Simulation summary

amorphous gallium zinc oxide with an atomic Ga:Zn ratio of 1:2, O atom (bonded to 3 Ga and 1 Zn at 1.88 to 2.12 Å), pristine structure from quench run 4 by r²SCAN with semicore states (remark: such values missed their lab check; a learned potential made the glass) → quadrupole coupling C_Q of ¹⁷O 2.89 MHz
a single W adatom on Nb(100) by r²SCAN+rVV10 → energy change on exchange with a surface atom 0.155 eV
amorphous gallium zinc oxide with an atomic Ga:Zn ratio of 2:1, Zn atom (bonded to 3 O; to 4 O without the defect; 1.66 Å from the defect) at an O vacancy (charge 0; the missing O was bonded to 2 Ga and 1 Zn; nearest metals Ga at 1.4 Å, Zn at 1.7 Å, Ga at 1.8 Å, Zn at 3.3 Å and Ga at 3.5 Å) by HSE06 on r²SCAN geometries (remark: such values missed their lab check; a learned potential made the glass) → quadrupole coupling C_Q of ⁶⁷Zn 14.7 MHz
the aqueous oxidation of the Si-P bond of Si(OH)3-PH2 (a cluster model of phosphorus-doped silicon) by H2O2, 3 further explicit waters, etchant at 1 mol/L, a second alternative to the lowest path found, multistep oxidation by ωB97M-V/SMD//B3LYP-D4 (remark: this method missed its lab check; probably too high, as this functional overestimates saddles with a long O-O bond) → Gibbs energy barrier at 25 °C (largest rise from the reactants or any minimum reached first) 124.1 kJ/mol
gaseous WS3, name: tungsten trisulfide by G0W0@ωB97X-D3(BJ)//ωB97X-D3(BJ) (remark: not checked against measurements) → binding energy of occupied level 7 (counted from the highest, with levels of like energy grouped) 20.8 eV, binding energy of occupied level 8 (counted from the highest, with levels of like energy grouped) 21.2 eV
aqueous-phase reaction between CH3C(O)OOH and Ge(GeH3)3(OGeH3) forming CH3COOH and Ge(GeH3)2(OGeH3)2, un-ionized molecules at 1 M in pure water, without explicit solvation by r²SCAN-D4/SMD//B3LYP-D4 (remark: checked against only a few measurements) → Gibbs energy of reaction at 25 °C -352.9 kJ/mol
ordered Mg0.75Cd0.25Te in P-43m, Pb_Mg, ordered compound, μ_i set to the pure elements by HSE06 hybrid DFT (remark: not checked against measurements) → formation energy with Fermi level in mid gap 2.01 eV, most stable charge with Fermi level in mid gap 0.00 e, formation energy with Fermi level at valence band top (charge +2) 0.88 eV, formation energy with Fermi level at valence band top (charge +1) 1.19 eV, formation energy with Fermi level at valence band top (charge 0) 2.01 eV
Si vacancy with added 2 H near the interface of nitrided SiO2 on 4H-SiC(11-20), Δz = 2.2 Å into 4H-SiC from interface 1 by HISS (remark: one site in one model; the defect moves or rebonds away from this site; includes a wider rearrangement of the stack; a broken-symmetry spin state; not checked against measurements) → passivation reaction energy (negative if exothermic) exchanging atoms with H2 molecules (Fermi level at mid-gap of 4H-SiC) -3.51 eV
BCl3 + bare WC(0001) (W-terminated) system, molecular adsorbate, areal density 1.14 nm⁻² by r²SCAN+rVV10 (remark: at best metastable, as a reacted form is lower in r2SCAN+rVV10) → shortest bond from adsorbate Cl to surface W 2.56 Å, shortest bond from adsorbate B to surface W 2.53 Å, largest change in B-Cl bond length on adsorption 0.139 Å
the gas-phase ligand exchange Ni(CH2CHCH2)Cp + SiH2I2 → NiCpI + SiH2ICH2CHCH2 by r²SCAN-D4//ωB97X-D3(BJ) (remark: not checked against measurements) → reaction enthalpy at 298 K 11.8 kJ/mol
antipolar orthorhombic (Pbca) Hf0.5Zr0.5O2 with Y on 12.5% of the cation sites and W on 6.25% of the cation sites, stress-free, one quasi-random Hf13Zr13Y4W2O64 cell by r2SCAN meta-GGA (remark: not checked against measurements) → shortest edge of the pseudocubic cell 5.060 Å, middle edge of the pseudocubic cell 5.109 Å, longest edge of the pseudocubic cell 5.270 Å
surface reaction Al(CH3)2Cl* + ZrCl4* → Al(CH3)2Cl2* + ZrCl3* on an Al-terminated (110) slab of D0_23 ZrAl3 by rev-vdW-DF2 (remark: this method missed its lab check; the saddle is only one stage's, and another may be higher; DFT didn't follow the whole path) → activation barrier from the separately adsorbed reactants 1.29 eV
Ta solute at the Σ19(331)[1-10] STGB in fcc Cu, Cu-site substitution, solute areal density 3.59 nm⁻² by PBEsol + Landauer transport (remark: the same calculation in r2SCAN missed its lab check on pure metals' clean boundaries; may not be converged) → specific resistance added to the clean boundary's 0.342 fΩ m², specific resistance 0.594 fΩ m², mean electron reflection probability 40.7 %, Landauer conductance per area 0.6864 ×10¹⁵ S/m²
bilayer of MoSiGeN4 (N-Ge-N-Mo-N-Si-N from the bottom) on MoSiGeN4 (N-Si-N-Mo-N-Ge-N from the bottom) with its upper layer shifted 5/12 of the cell's long diagonal from AbBcBbA AcCbCcA stacking, sites lettered from the bottom, anions in capitals, AbBcBbA BaAcAaB is at 1/3 by r²SCAN+rVV10 (remark: not checked against measurements) → energy relative to AbBcBbA BaAcAaB stacking 14.44 meV per unit cell, interlayer spacing between the facing atomic planes 2.851 Å
amorphous In-Ga-Zn oxide (In:Ga:Zn = 1:2:1), In atom (neighbours O at 2.10, 2.12, 2.14, 2.22, 2.24 and 2.32 Å; nearest metal In at 3.07 Å; 2.73 Å from the defect) at interstitial H (charge +1; as a hydroxyl; nearest metals Zn at 2.4 Å, Ga at 2.4 Å, In at 2.6 Å, In at 2.6 Å and In at 2.7 Å) by r2SCAN meta-GGA (remark: such values missed their lab check, which had only other elements; a learned potential made the glass; the sign means little, as η is near 1) → quadrupole coupling C_Q of ¹¹⁵In 200 MHz, field-gradient asymmetry η 0.97
bare (111)-oriented Ir, band of the antisymmetric Ga-C stretch of CH3 bonded to Ga (one mode per cell) at the reacting site after the step GaMe3 → GaMe2* + Me*, simulation cell of 1.0 nm² by r²SCAN+rVV10 (remark: such values missed their lab check in r2SCAN+rVV10; the product may have lower forms) → harmonic wavenumber 535 cm-1, harmonic wavenumber with D in place of H 493 cm-1